r2SCAN+rVV10 predicts that a surface Hf atom (bonded to 5 O, and to Cl of the adsorbate; 0.8 Å below the adsorbate-free surface's top heavy atom; one of 2 alike) beside intact adsorbed TiCl4 on clean (001)-oriented monoclinic HfO₂ surface (coverage 0.95 per nm²) (remark: the surface is metastable, as it has a lower form; at best metastable, as a reacted form is lower) has a shortest Hf–O bond of 1.99 angstrom, a longest Hf–O bond of 2.26 angstrom and a substrate–adsorbate bond distance d(Hf–Cl) of 2.71 angstrom.